formula	symmetry	method	bulk modulus B$_{0}$ [GPa]
NaI·H$_{2}$O	Pmma	r²SCAN+rVV10	18
Cr1 Mn1	P4/mmm	DFT-r2SCAN	92